InGaZnO₄ (amorphous, low density, 4.75 g/cm³), Zn atom (bonded to 4 O and 1 H; to 4 O without the defect; 2.05 Å from the defect) at interstitial H (charge -1; as H on metal; nearest metals Ga at 1.6 Å, Zn at 2.1 Å, Ga at 3.2 Å, Zn at 3.4 Å and In at 3.7 Å) | r²SCAN (remark: such values missed their lab check; a learned potential made the glass; usually not the lowest form at this charge) | quadrupole coupling C_Q of ⁶⁷Zn 35.5 MHz | field-gradient asymmetry η 0.20
amorphous mixed oxide of indium, gallium and zinc in the atomic proportions 3:1:1, O atom (bonded to 4 In; 3.42 Å from the defect) at an O vacancy holding two H (charge +2; as one H on metal and a hydroxyl; the missing O was bonded to 3 In; nearest metals In at 1.8 Å, In at 2.5 Å, In at 2.7 Å, Zn at 3.3 Å and In at 3.5 Å) | r²SCAN (remark: such values missed their lab check; a learned potential made the glass) | quadrupole coupling C_Q of ¹⁷O -2.62 MHz | field-gradient asymmetry η 0.65
gaseous Mo(CF3)F5, name: pentafluoro(trifluoromethyl)molybdenum | binary-encounter-Bethe (BEB) theory on Hartree-Fock orbitals with an ωB97M-V threshold (remark: not checked against measurements; Hartree-Fock's electronic state may differ from DFT's) | total electron-impact ionization cross section at 200 eV 11.1 Å² | total electron-impact ionization cross section at 500 eV 7.60 Å² | total electron-impact ionization cross section at 1000 eV 4.92 Å²
surface reaction Ru(OH)F₄_ads → RuOF₄_ads + H_ads on single-crystal Ru(0001) | rev-vdW-DF2 (remark: this method missed its lab check) | activation barrier from the adsorbed reactant 0.91 eV
Si–N bond cleavage by aqueous HF₂⁻ in the silicon nitride cluster model SiF₃-NH₂, microsolvated by 3 extra waters, 1 mol/L etchant, associative route | LC-ωPBE-D3(BJ)/SMD//B3LYP-D4 (remark: this method missed its lab check; the change with temperature is unreliable; another path, with a much lower barrier, may be taken instead; ωB97M-V's Si-N barriers are far below those from measured etch rates) | log10 of the Eyring rate per bond in s⁻¹ (80 °C, 1 mol/L of etchant) 5.0
Ce-doped polar orthorhombic ZrO₂ (Pca2₁) with Ce on 25% of cation sites, fully relaxed, one Zr₂₄Ce₈O₆₄ special quasirandom structure (SQS), single-domain, x_1 along the long axis and x_3 along P, with P referenced to fluorite | PBEsol (remark: not checked against measurements; the polar phase is strongly distorted) | elastic constant C44 62 GPa | elastic constant C55 54 GPa | elastic constant C66 81 GPa
Ir(111), with a quarter layer of O in fcc hollows (2×2), Sn atom (bonded to 4 N, and to O and Ir of the surface) of intact adsorbed Sn(NMe2)4, coverage 0.98 per nm² | PBEsol ΔSCF on r2SCAN+rVV10 geometries (remark: its lab check passed, but had no case like this; partly dissociated, with a bond stretched by over 18%; its calibration, in a metal, may not carry over) | core-level Sn 3d5/2 binding energy (from the Fermi level, calibrated to one measured line) 485.23 eV
first transition state in the aqueous cleavage of the Si-O bond of Si(CH2SiH3)(OH)2-OSiH3 (a cluster model of a low-k film or a silane's monolayer) by HF, 3 further explicit waters, etchant at 1 mol/L, associative path; at this point: Si-F forms and 2 H transfers | B3LYP-D4/C-PCM | Si-O distance (bond to the leaving group) 1.721 Å | magnitude of the imaginary frequency 441 cm-1 | Si-F distance (forming bond) 1.927 Å | angle between the forming bond and the bond to the leaving group 175 degrees
amorphous TiO2, one He atom, at one cell's lowest site, centred 2.49 Å from the nearest atom of the undisturbed glass, closest contact He to O 2.52 Å | r2SCAN+rVV10 (remark: not checked against measurements; a learned potential made the glass) | solution energy (from the free gas, negative if bound) 0.08 eV | zero-point correction to the solution energy 0.05 eV
GaN, gold incorporated on the gallium sublattice, using elemental reference phases for the atomic chemical potentials | HSE06 (remark: not checked against measurements) | formation energy with Fermi level in mid gap 6.73 eV | most stable charge with Fermi level in mid gap -1 e | formation energy with Fermi level at valence band top (charge +1) 5.96 eV | formation energy with Fermi level at valence band top (charge 0) 6.79 eV | formation energy with Fermi level at valence band top (charge -1) 8.34 eV | formation energy with Fermi level at valence band top (charge -2) 10.54 eV
(0001)-oriented wurtzite Al₀.₆₇Sc₀.₃₃N between shorted (111)-oriented aluminum electrodes, 8 cation planes thick, ordered alloy with zigzag chains of the rarer cation, fcc Al strained to fit the film, abrupt single-domain model, with 1 N removed and 1 O added for each outermost cation at its top interface, polarized away from the top interface | HSE06 band edges on the r2SCAN+rVV10 line-up (remark: this method missed its lab check) | electron barrier (interface that the polarization points away from) 0.96 eV | electron barrier (interface that the polarization points toward) 1.49 eV | hole barrier (interface that the polarization points away from) 3.36 eV | hole barrier (interface that the polarization points toward) 2.83 eV
amorphous InZnO_x (In/Zn = 1/1), Zn atom (neighbours O at 2.01, 2.01, 2.03 and 2.05 Å; H at 1.78 Å; nearest metal Zn at 2.72 Å; 1.78 Å from the defect) at interstitial H (charge -1; as H on metal; nearest metals Zn at 1.8 Å, In at 1.9 Å, Zn at 2.0 Å, Zn at 3.0 Å and In at 3.1 Å) | HSE06 on r2SCAN geometries (remark: such values missed their lab check; a learned potential made the glass; it may ionize in a larger cell; usually not the lowest form at this charge) | quadrupole coupling C_Q of ⁶⁷Zn 16.6 MHz | field-gradient asymmetry η 0.23
β-Ga₂O₃, pair made of silicon incorporated on the gallium sublattice and carbon incorporated on the oxygen sublattice, global-minimum configuration found for each charge state | DD-r2SCAN (remark: the supercell may bias an open shell's anisotropy; not checked against measurements) | slope of the formation energy with tensile biaxial strain in the (001) plane (charge 0) -74 meV/% | slope of the formation energy with tensile strain under uniaxial stress along [100] (charge 0) -10 meV/%
initial complex formed between PtCl₂(CO) and H₂O in the gas phase before the oxidative-addition step that yields PtH(OH)Cl₂(CO), spin singlet | ωB97X-D3(BJ) | entropy at 298 K and 1 bar relative to the separated reactants -145.2 J/(mol K) | total Hirshfeld charge on the first reactant's atoms -0.23 e
the reaction Al(CH3CH(CH2)CH3)3Br* → Al(CH3CH(CH2)CH3)2Br* + CH3CH(CH2)CH3* on Al-terminated Al3Ti(110) | harmonic transition-state theory on RPBE//rev-vdW-DF2 (remark: only an estimate, as no saddle converged) | log10 of the forward rate constant in s⁻¹ (200 °C) 5.1 | log10 of the forward rate constant in s⁻¹ (300 °C) 6.4 | log10 of the forward rate constant in s⁻¹ (400 °C) 7.3 | log10 of the backward rate constant in s⁻¹ (300 °C, per site at unit coverages) 4.5
YAG (Y₃Al₅O₁₂) in Ia3̄d, #230, phosphorus incorporated on the oxygen sublattice | r2SCAN with HSE06 band edges (remark: such peaks were too low in GaN; this method missed its lab check on levels) | emission peak if radiative (hole capture at charge -1) 2.92 eV
V-substituted orthorhombic Pca2_1 Hf₀.₅Zr₀.₅O₂ (V on 12.5% of cation sites) compensated by vacancies on 3.12% of cation sites, no applied stress, Zr₁₄Hf₁₃V₄O₆₄ quasirandom supercell (one configuration), homogeneous reversal via polar-spacer layer interchange | HSE06 on r2SCAN+rVV10 geometries (remark: not checked against measurements) | switching barrier 40.1 meV per formula unit
anatase cell of 16 TiO₂ units with 4 of its Ti sites occupied by Ta and 1 left vacant, space group C2, lowest-energy configuration sampled, fully relaxed at zero pressure, a ≤ b in the parent anatase frame, single domain, strain held fixed, 0 K | PBEsol (remark: the same calculation in r2SCAN+rVV10 missed its lab check; functionals disagree on whether it's polar) | permittivity between fields of ±1 MV/cm (along b) 105 | polarization induced by 1 MV/cm (along b, in the stiffer sense) 8.48 μC/cm² | energy density stored at 1 MV/cm (along b, in the stiffer sense) 3.44 J/cm³ | polarization induced by 1 MV/cm (along b, in the softer sense) 9.85 μC/cm² | energy density stored at 1 MV/cm (along b, in the softer sense) 3.72 J/cm³
nitrogen substituting for oxygen in amorphous indium gallium zinc oxide (In:Ga:Zn = 3:2:1), where the host O had one 1.97 Å bond to Ga and three bonds to In of 2.12, 2.19 and 2.22 Å | DD-PBE0 (remark: a learned potential made the glass; not checked against measurements, and a related check on crystals missed; one site in one model) | transition level below conduction band (+1/-1) 1.21 eV | transition level above valence band (+1/-1) 2.03 eV
wurtzite Al0.67Sc0.33N with Ga on 16.7% of the cation sites, (0001) film at -2% biaxial strain, one quasi-random Al24Sc16Ga8N48 cell | r2SCAN+rVV10 (remark: not checked against measurements) | lattice constant a 3.204 Å | lattice constant c 5.164 Å
baddeleyite-type HfO₂, vanadium incorporated on the hafnium sublattice, using elemental reference phases for the atomic chemical potentials | HSE06 (remark: a hybrid suits this metal reservoir poorly; not checked against measurements) | formation energy with Fermi level in mid gap 3.57 eV | most stable charge with Fermi level in mid gap -1 e | formation energy with Fermi level at valence band top (charge +1) 2.37 eV | formation energy with Fermi level at valence band top (charge 0) 3.97 eV | formation energy with Fermi level at valence band top (charge -1) 6.41 eV | formation energy with Fermi level at valence band top (charge -2) 11.07 eV
ZnEt2 adsorbed on bare Ge(100), with buckled dimers (p(2×2)), molecular adsorption, coverage 0.78 nm⁻² | r2SCAN+rVV10 (remark: at best metastable, as a reacted form is lower in r2SCAN+rVV10) | deformation energy of the surface 0.04 eV | deformation energy of the adsorbate 0.08 eV | interaction energy of the deformed adsorbate and surface -1.06 eV | nonlocal dispersion term of the adsorption energy -0.42 eV
gas-phase reaction e + HfCl(OH) → Hf(OH) + Cl⁺ + 2e | CCSD(T)//ωB97X-D3(BJ) (remark: not checked against measurements; the spin-orbit correction may lower a closed shell slightly too much) | thermochemical threshold energy at 0 K 18.09 eV
H/Si₀.₅Ge₀.₅(100)-(2×1) (two H per dimer, one on each atom), AsH3 adsorbed, surface cell area 1.22 nm² | optB88-vdW//r2SCAN+rVV10 (remark: not checked against measurements; one random arrangement of the alloy) | molecular adsorption energy (negative if bound) -0.28 eV
N₂ adsorbate on Mo₅Si₃(110), Si-terminated | optB88-vdW//rev-vdW-DF2 (remark: the same calculation in rev-vdW-DF2 missed its lab check on binding energies) | harmonic free energy of adsorption at 10 Pa (200 °C) 0.62 eV | harmonic free energy of adsorption at 10 Pa (300 °C) 0.84 eV | harmonic free energy of adsorption at 10 Pa (400 °C) 1.06 eV
porous organosilicate glass (SiCOH) with two methyl groups to three Si (modelled as Si27C18O45H54), one Ar atom, at one cell's bottleneck, centred 3.16 Å from the nearest atom of the undisturbed glass, closest contact Ar to H 3.19 Å | rev-vdW-DF2 on r2SCAN+rVV10 geometries (remark: not checked against measurements; the glass is a bond-switching model; the top is approximate, as no saddle converged) | barrier to permeation (highest point of the easiest path through the glass, relative to the free gas) -0.09 eV | barrier to diffusion (highest point of the easiest path through the glass, relative to the lowest site) 0.09 eV
aqueous reaction between the F⁻ anion and Si(OH)₃-CH₂SiH₃ (a cluster analogue of SiC or SiCO) that breaks the Si–C linkage, microsolvated by 6 extra waters, 1 mol/L etchant, associative route | LC-ωPBE-D3(BJ)/SMD//B3LYP-D4 (remark: this method missed its lab check; the change with temperature is unreliable) | log10 of the Eyring rate per bond in s⁻¹ (80 °C, 1 mol/L of etchant) -10.2
Pt(111), with a quarter layer of O in fcc hollows (2×2), band of the symmetric Pt-O stretch of O bonded to three Pt (4 modes per cell), 1.1 nm² surface cell | PBEsol | mean length of the stretching bonds 2.020 Å
BaNi₂Ge₂ in I4/mmm, #139, relaxed using the r2SCAN functional | r2SCAN with spin–orbit coupling | product ρλ of resistivity and mean free path (constant mean free path, along a) 10.7 ×10⁻¹⁶ Ω m² | product ρλ of resistivity and mean free path (constant mean free path, along c) 30.6 ×10⁻¹⁶ Ω m² | product ρλ of resistivity and mean free path (constant mean free path, from the conductivity's mean over directions) 13.7 ×10⁻¹⁶ Ω m²
amorphous mixed oxide of indium, gallium and zinc in the atomic proportions 3:1:2, O atom (bonded to 2 In and 1 Ga; 3.02 Å from the defect) at an O vacancy holding one H (charge +1; as H on metal; the missing O was bonded to 4 In; nearest metals In at 2.0 Å, In at 2.3 Å, In at 2.4 Å, In at 2.4 Å and In at 3.4 Å) | r²SCAN (remark: such values missed their lab check; a learned potential made the glass; the structure isn't a minimum in HSE06; includes a lasting rearrangement of the glass) | quadrupole coupling C_Q of ¹⁷O 4.44 MHz | field-gradient asymmetry η 0.89
aqueous conversion of [Hf(O2)(OH)4(H2O)]²⁻ (distorted pentagonal bipyramidal, singlet, ligand bound by 2 O) to [Hf(HO2)(OH)5]²⁻ (octahedral, singlet, ligand bound by 1 O, protonated at O), balanced by liquid water; ligand, in any protonation state: peroxide | r2SCAN-D4/SMD//B3LYP-D4 with no outer waters (remark: not checked against measurements) | standard Gibbs energy change at 25 °C 4.0 kJ/mol
polar orthorhombic (Pca21) HfO2 with Y on 6.25% of the cation sites, Sc on 6.25% of the cation sites and compensating vacancies on 3.12% of the O sites, stress-free, one quasi-random Hf28Y2Sc2O62 cell, uniform polarization reversal with oxygen crossing the cation planes, through Pbcm | PBEsol (remark: not checked against measurements) | switching barrier 165.9 meV per formula unit | energy of the reversed state relative to the start, with the dopants left in place -1.2 meV per formula unit | spontaneous polarization (half the charge switched along c) 69.4 μC/cm²